| crystal | space group | functional | polycrystalline longitudinal elastic wave velocity v_l [km s⁻¹] | transverse elastic wave velocity in the polycrystal [km s⁻¹] | Debye temperature Θ_D from the average sound velocity [K] |
|---|---|---|---|---|---|
| CaMn2NP | Cmcm | GGA-PBEsol | 7.426 | 4.073 | 584.9 |
| NiPtTe10 | C2/m | GGA-PBEsol | 3.089 | 1.715 | 188.2 |
| Ba3Hf3As2P4 | P-1 | GGA-PBEsol | 4.362 | 2.494 | 285.3 |
| Y2Ni2AlGa3 | Cm | GGA-PBEsol | 5.178 | 2.918 | 376.8 |